crystal & symmetry & case & theory & remark & result \\
\hline
Co2AgCu & P2/m & +1.5% biaxial strain in the (001) plane & PET-OMat-S (machine-learned potential) & - & E_strain 5.627 meV per atom; average in-plane stress (tensile positive) 4.458 GPa \\
CNNb2 & R-3m & (0001) plane strained biaxially by -0.75% & DFT (PBEsol) & - & calculated band-gap energy 0.00 eV \\
CdSSeZn & Pmm2 & - & DFT (PBEsol) & without LO-TO splitting & ω_max(Γ) 270 cm⁻¹ \\
O6Pb2SnTi & Amm2 & - & SevenNet-0 (machine-learned potential) & without LO-TO splitting & ω_max(Γ) 669 cm⁻¹ \\
As2PYZn3 & P-6m2 & - & PET-MAD-S 1.6 (machine-learned potential) & - & mean atomic volume 25.8 A^3/atom \\
wolframite-type O4ScTa & - & (001) plane strained biaxially by -3% & BLYP & - & mean atomic volume 11.8 A^3/atom \\
Al3As2Sb & I-4m2 & (001) plane strained biaxially by +2% & DFT (r2SCAN) & - & E_strain 6.387 meV per atom; average in-plane stress (tensile positive) 2.006 GPa \\
Pb5Si6 & C2/c & external pressure of 6 GPa & DFT (r2SCAN) & - & density of states within about 0.4 eV of the Fermi energy 0.423 states/eV per atom \\
Li2MgGeO4 & C2/m & - & rigid-ion Morse (force field) & - & mean atomic volume 8.9 A^3/atom \\
SmLaSb2Te2 & P4mm & -1.5% biaxial strain in the (100) plane & DFT (PBEsol) & - & calculated band-gap energy 0.00 eV \\
EuYN2 & P-6m2 & at 5 GPa & WC & - & net magnetic moment μ 1.50 μB/atom \\
δ′-NbN & P63/mmc & - & DFT (PBE) & - & density of states within about 0.2 eV of the Fermi energy 0.205 states/eV per atom; mean Fermi speed 4.495 10⁵ m/s \\